First-principles data

| compound | symmetry | system | functional | remark | result |
|---|---|---|---|---|---|
| hexagonal zirconium | P6₃/mmc | Ir on Zr's site at the prismatic ⟨a⟩ edge dislocation, slip vector 1/3⟨11-20⟩, slip plane (11̄00), dislocation line parallel to [0001], linear defect density 1 per 10.2 Å | PBEsol | - | d_NN(Ir) in the bulk 2.70 Å; Löwdin partial charge of Ir in bulk material 0.16 e |
| an extra Ir atom in amorphous Si2N2O | - | charge +3, mean over cells' lowest sites | r2SCAN | this method missed its lab check; a learned potential made the glass; the guest binds to a flaw of the glass in some cells | shortest interatomic distance from Ir 2.03 Å |
| an extra Ir atom in amorphous LaAlO3 | - | charge 0, mean over cells' lowest sites | r2SCAN | this method missed its lab check; a learned potential made the glass | shortest interatomic distance from Ir 1.98 Å |
| an extra Ir atom in amorphous Nb2O5 | - | charge +2, mean over cells' lowest sites | r2SCAN | this method missed its lab check; a learned potential made the glass; charge or spin leaves the guest in some cells | shortest interatomic distance from Ir 2.01 Å |